r²SCAN gives monoclinic Ca₃NbVO₈ (calcium niobium vanadium oxide) (Cm, no. 8) (remark: doubtful: the cell and its end members may not have kept one structure) an excess enthalpy over a mechanical mixture of C2/m Ca₃V₂O₈ and C2/m Ca₃Nb₂O₈ of 12.62 meV per atom.